ThMg [Pm-3m], (110) surface by DFT-r2SCAN -> work function 3.60 eV
(11-20) Fe4AlGe surface [P3m1] by DFT-r2SCAN -> work function 4.64 eV